Computed values

| Crystal | System | Theory | Remark | Result |
|---|---|---|---|---|
| CH3 adsorbed on Al/Ni-terminated NiAl(110) precovered with 3.2 PF3 per nm² | 0.94 nm² cell | rev-vdW-DF2 | - | net QTAIM charge on the adsorbate -0.53 e; adsorption-induced work function change -0.21 eV; wavenumber of the stiffest harmonic adsorbate mode 2914 cm-1 |
| sinoite (Si$_{2}$N$_{2}$O) | Pt hopping between interstitial positions, path: the lowest for long-range travel along one line, charge 0 | r2SCAN | a rival form or path lies close; not checked against measurements | lowest eigenvalue of the saddle-point elastic dipole tensor relative to the orientation-averaged ground state (positive for lattice expansion) -0.7 eV; ΔP$_{2}$ (ΔP$_{1}$ ≤ ΔP$_{2}$ ≤ ΔP$_{3}$), principal values of the saddle-point elastic dipole minus the orientation-averaged ground-state dipole, positive = expansive 0.9 eV; maximum eigenvalue of the elastic dipole difference P$_{saddle}$ − ⟨P$_{gs}$⟩, with ⟨ ⟩ the average over orientations (positive = expansive) 4.0 eV |